DFT results

We ran LDA on Ti6Al2C (Fm-3m) and found that its density of states N(E) averaged over approximately E$_F$ ± 0.2 eV is 1.550 states/eV per atom, its largest on-site spin moment is 0.000 μ_B and its spin polarisation in the vicinity of the Fermi level is -17.04 %.

We ran r2SCAN on hcp cobalt metal (P6$_3$/mmc, No. 194) (+2% uniaxial strain along [1-100], other dimensions held) (remark: doubtful) and found that its average Fermi velocity is 3.574 10⁵ m/s.

When Au$_2$AgAsS$_4$ (I-42m, No. 121) is calculated with PBEsol, the lowest optical phonon frequency at Γ (imaginary shown as negative) is -34.31 cm^-1.

When ZnCdMg$_2$S$_4$ (R3m, No. 160) is calculated with r2SCAN, the lowest optical phonon frequency at Γ (imaginary shown as negative) is 69.24 cm^-1, the average ε$_∞$ is 6.334 and the n$_{avg}$ (long-wavelength limit, mean over directions) is 2.517.

We ran PET-OMat-S+D3(BJ) (machine-learned potential) on InRhTiMg (F-43m, No. 216) (remark: without LO-TO splitting) and found that its highest optical phonon frequency at Γ is 313 cm^-1.

We ran PET-OMAD-S+D3(BJ) (machine-learned potential) on HfSe$_2$BrCl (P1, No. 1) and found that its ΔH$_f$ is -1.29 eV atom⁻¹.

We ran r2SCAN on TlCs$_4$I$_4$Cl (I4, No. 79) (-0.8% uniaxial strain along [100]) and found that its lowest optical phonon frequency at Γ (imaginary shown as negative) is 22.62 cm^-1.

We ran r²SCAN+rVV10 on In$_2$Rh (P4/mmm, No. 123) (on the lattice of CoIn2) and found that its calculated energy band gap is 0.00 eV.

We ran HSE06 on TlIrTe2 (P-3m1) and found that its c$_{33}$ is 68.84 GPa, its c$_{44}$ is 21.38 GPa, its Poisson's ratio (Voigt–Reuss–Hill average) is 0.291, its aggregate compressional wave velocity V$_P$ is 3.046 km/s, its transverse wave speed c$_T$ in a polycrystalline solid is 1.654 km/s and its θ$_D$ from elastic constants is 181.6 K.

We ran vdW-DF on BaSbAs (Amm2, No. 38) (remark: doubtful) and found that its density of states N(E) averaged over approximately E$_F$ ± 0.2 eV is 0.312 states/eV per atom.

We ran PBEsol on In$_3$Sc$_2$N$_5$ (Imm2, No. 44) and found that its lowest optical phonon frequency at Γ (imaginary shown as negative) is 77.29 cm^-1.

When Ir$_4$FeGe$_3$ (P4/mmm, No. 123) is calculated with WC, the net magnetic moment μ is 0.41 Bohr magnetons per atom.